Calculated properties

MnGaAlTe4 (P-1) by r²SCAN+rVV10 -> theoretical bandgap 0.33 eV
As2O3F4 (C2/c) by r²SCAN -> theoretical bandgap 3.14 eV
Sc2Co2Pd2CdIn (P4mm) by r²SCAN -> theoretical bandgap 0.00 eV
platinum tin vanadium selenide (Pt2SnVSe6) (P63/mcm) by r²SCAN+rVV10 -> theoretical bandgap 0.00 eV
cobalt platinum gallium oxide (CoPtGa2O6) (Pnnm) by HSE -> theoretical bandgap 2.76 eV
barium gallium carbide (BaGa4C5) (P-1) by r²SCAN+rVV10 -> theoretical bandgap 0.00 eV
Li3MoO4(OH) (P-1) by HSE -> theoretical bandgap 4.52 eV
magnesium zinc nickel telluride (Mg5Zn2NiTe8) (Imm2) by r²SCAN -> theoretical bandgap 0.60 eV
LiBr (F-43m) by r²SCAN+rVV10 -> theoretical bandgap 5.61 eV [measured: LiBr (NaCl structure, Fm-3m): band gap 7.6 eV]
SrFeAsO (I-4m2) by r²SCAN -> theoretical bandgap 0.00 eV
yttrium iron germanide (YFe10Ge2) (Immm) by r²SCAN -> theoretical bandgap 0.00 eV
bromine pentafluoride (Pnma) by HSE -> theoretical bandgap 5.34 eV
HoMnPS (P-3m1) by r²SCAN+rVV10 (remark: 4f levels left out) -> theoretical bandgap 1.21 eV
Li2Pd(OH)6 (P-3) by HSE -> theoretical bandgap 3.86 eV
LiB5O2N4 (P-4m2) by HSE -> theoretical bandgap 6.18 eV
C15 LuCo2 by r²SCAN -> theoretical bandgap 0.00 eV [measured: band gap 0 eV (a metal, no gap)]
V2NiSn6 (I4/mcm) by r²SCAN -> theoretical bandgap 0.00 eV
Sr2Ti2AsF5 (Fmm2) by r²SCAN+U -> theoretical bandgap 1.09 eV
BiSeO2 (P-1) by r²SCAN+rVV10 -> theoretical bandgap 1.45 eV
scandium nitride (Sc3N) (P63/mmc) by r²SCAN -> theoretical bandgap 0.00 eV
CuCd3Os4O14 (C2) by r²SCAN+U -> theoretical bandgap 0.00 eV
calcium bismuth tin oxide (CaBi2SnO8) (P2) by r²SCAN -> theoretical bandgap 0.63 eV
yttrium scandium germanide (YSc2Ge) (P21/m) by r²SCAN -> theoretical bandgap 0.00 eV
niobium vanadium sulfide (Nb2VS4) (P-31m) by HSE -> theoretical bandgap 0.32 eV